RbNaCoMnSe3 (space group C2/m, monoclinic) by HSE06 -> net moment 0.00 μB/atom
TiTaCr (space group P3m1) by r²SCAN -> net moment 0.00 μB/atom
Ga2WN4 (gallium tungsten nitride) (space group I-42d, tetragonal) by r²SCAN -> net moment 0.00 μB/atom
Na2NiIn2O5 (sodium nickel indium oxide) (space group R3m, rhombohedral) by r2SCAN+U -> net moment 0.00 μB/atom
Ni2Al6O11 (nickel aluminum oxide) (space group P-1, triclinic) by r2SCAN+U -> net moment 0.00 μB/atom
GeBi (space group P-3m1, trigonal) by r2SCAN+rVV10 -> net moment 0.00 μB/atom
LiCuZnMn3O8 (space group P2_13, cubic) by r2SCAN+U -> net moment 0.64 μB/atom
LiBa4LaIr2O12 (space group R-3m, rhombohedral) by r²SCAN -> net moment 0.00 μB/atom